Simulation summary

| formula | case | method | remark | result |
|---|---|---|---|---|
| interstitial N at the Σ3 (111)[1-10] symmetric tilt grain boundary in fluorite NiSi2 | most favorable interstitial site, 1 solute per 0.88 nm² of boundary | r2SCAN | not checked against measurements | segregation energy from an interstitial site in bulk NiSi2 (negative if bound) -0.80 eV |
| interstitial C at the metastable form of the coincidence interface of Si-terminated NiSi2(111) with N-terminated TiN(111) | solute coverage 1 atom per 0.88 nm², 7:12 coincidence cell, 10.9° rotation, TiN strained -2.8% and -2.8% | RPBE | not checked against measurements; an idealized interface, with no sites tried inside the TiN; the clean interface may be only metastable | segregation energy from an interstitial site in bulk NiSi2 (negative if bound) (most stable site) -2.17 eV |
| interstitial B at the metastable form of the coincidence interface of Si-terminated NiSi2(111) with O-terminated α-quartz SiO2(0001) | solute coverage 1 atom per 0.88 nm², 7:4 coincidence cell, 19.1° rotation, SiO2 strained 2.4% and 2.4% | RPBE | not checked against measurements; an idealized interface, with no sites tried inside the SiO2; the partner has distorted; the clean interface may be only metastable | segregation energy from an interstitial site in bulk NiSi2 (negative if bound) (most stable site) -3.02 eV |